Computed values

GFN1-xTB (tight binding) gives β-silicon nitride (under biaxial strain of +1.5% in the (0001) plane, other dimensions fixed) a harmonic mean of the directional hole effective masses of 1.776 m_e, an E(ε) − E(0) of 7.408 meV atom⁻¹ and a ⟨σ∥⟩ (tension positive) of 6.763 GPa. DFT-PBE predicts that AgPO3 (silver metaphosphate) [#160] has a harmonic mean of the directional hole effective masses of 3.447 m_e. DFT-r2SCAN predicts that Al4SiO8 [#12] (1.5 GPa) has a harmonic mean of the directional hole effective masses of 6.026 m_e. DFT-PBE gives Ge5SSeTe3 [#8] (under uniaxial strain of +2% in the [010] direction) a harmonic mean of the directional hole effective masses of 0.200 m_e, an E(ε) − E(0) of 2.028 meV atom⁻¹ and a longitudinal stress in uniaxial tension (+) or compression (−) of 1.335 GPa. DFT-PBE gives Pb3ZnSeTe3 [R3m] a harmonic mean of the directional hole effective masses of 0.545 m_e. TPSS gives SnHfO4 [#166] a harmonic mean of the directional hole effective masses of 1.090 m_e. DFT-r2SCAN gives SrCaSn2O6 [Fm-3m] (remark: doubtful) a harmonic mean of the directional hole effective masses of 1.030 m_e. GLLB-SC predicts that Ga2PAs [#8] (under biaxial strain of -3% in the (100) plane, other dimensions fixed) has a harmonic mean of the directional hole effective masses of 0.219 m_e. DFT-PBEsol predicts that rhombohedral indium sesquioxide ((0001)-plane biaxial strain: -1.5%) (remark: doubtful) has a harmonic mean of the directional hole effective masses of 1.334 m_e. rev-vdW-DF2 gives NbTaO5 [#6] (under uniaxial strain of -1% in the [100] direction) (remark: doubtful) a harmonic mean of the directional hole effective masses of 2.093 m_e. DFT-PBE gives InGa2Al3N6 [Cm] (+6.75% shear strain between [010] and [100]) a harmonic mean of the directional hole effective masses of 0.628 m_e, an E(ε) − E(0) of 14.81 meV atom⁻¹ and a shear stress σs of 5.931 GPa. optB88-vdW gives Al2GeSiO7 [#8] (remark: doubtful) a harmonic mean of the directional hole effective masses of 1.918 m_e.